DFT results

Calculations on AgP3Se6 (No. 5) with Boltzmann transport at a constant relaxation time (r2SCAN's bands fitted to HSE06's, with spin-orbit coupling) yield a conductivity effective mass m*_c at 600 K for a hole concentration of 10²¹ cm⁻³ of 1.07 m₀, a thermopower at 600 K for hole doping of 10²¹ cm⁻³ within the constant scattering time approximation of 62 μV K⁻¹, a thermoelectric power factor (PF) anisotropy ratio, best/worst axis, with electron doping optimized for the best axis (T = 600 K) of 2.3, a p-type power factor anisotropy at 600 K (best-axis peak over worst-axis value at the same doping) of 3.3, an n-type Fermi surface complexity factor N_v*K* (10²¹ cm⁻³, 600 K) of 1.5 and a complexity factor N_v*K* for p-type doping of 10²¹ carriers/cm³ at 600 K of 1.0.

Calculations on Li3ScTi4Co2Ni3Ge5 (P1) with Boltzmann transport at a constant relaxation time (r2SCAN's bands fitted to HSE06's, with spin-orbit coupling) yield a conductivity effective mass m*_c at 600 K for a hole concentration of 10²¹ cm⁻³ of 1.71 m₀, a thermopower at 600 K for hole doping of 10²¹ cm⁻³ within the constant scattering time approximation of 179 μV K⁻¹, a thermoelectric power factor (PF) anisotropy ratio, best/worst axis, with electron doping optimized for the best axis (T = 600 K) of 3.9, a p-type power factor anisotropy at 600 K (best-axis peak over worst-axis value at the same doping) of 1.2, an n-type Fermi surface complexity factor N_v*K* (10²¹ cm⁻³, 600 K) of 1.1 and a complexity factor N_v*K* for p-type doping of 10²¹ carriers/cm³ at 600 K of 3.6.